Calculated properties

CuBe3 in Fm-3m was studied in r2SCAN+rVV10, where its density equals 4.31 g/cm³, its cohesive energy equals 4.01 eV/atom and its states at Fermi level equals 0.158 per eV per atom. Within hybrid DFT (HSE06), K34Cd5SiO24 in P31m is found to have a calculated least direct gap of 2.88 eV. Within r2SCAN+rVV10, LiGaH4 (lithium tetrahydrogallate) in #14 is found to have a net magnetic moment of 0.0 μB/atom. SrHI in P4/nmm (gap: HSE06, wavelength: 532, thickness: 500) was studied in r2SCAN with independent particles and HSE06's gap, where absorption reaches 1 per μm (remark: by direct transitions alone, 0.78 eV above the indirect gap), where its photon energy at which absorption reaches 1 per μm equals 5.10 eV. Within r2SCAN+rVV10, BaSbTe3F in #129 is found to have a volume of 30 Å³/atom. Pt5PbGe in #123 was studied in DFT (PBEsol), where its logarithmic mean energy of the phonons that couple equals 8.4 meV and its product of λ and the phonons' mean square energy equals 12 meV². Y3Al in Pm-3m was studied in DFT (r2SCAN), where its net magnetic moment equals 0.4 μB/atom. Within r2SCAN, of the electrons alone, at long wavelengths, KNa2(BF4)F2 in #119 is found to have a birefringence of 0.001 and a refractive index of 1.347. Within DFT (PBEsol), LaPt2CdIn in #119 is found to have a volume of 22 Å³/atom. Y2Zn3P4 in #194 was studied in DFT (r2SCAN), where its energy above competing phases equals 1 meV/atom. Dy2AuAl6Si4 in R-3m was studied in PBEsol, quasi-harmonic to first order, where its mean linear thermal expansion from 300 to 1000 K by PBEsol equals 10.7 10⁻⁶/K, its mean linear thermal expansion at 300 K by PBEsol equals 9.8 10⁻⁶/K, its mean Grüneisen parameter at 300 K by PBEsol equals 1.36 and its thermal pressure coefficient at 300 K by PBEsol equals 2.62 MPa/K. OsTeS in #198 was studied in DFT (r2SCAN), where its static dielectric constant equals 21.